Simulation summary

Q: What does r2SCAN+rVV10, from the optical spectrum give for Sr3Mg2Au2Te2 [R-3m]?
A: The Drude plasma frequency is 2.57 eV.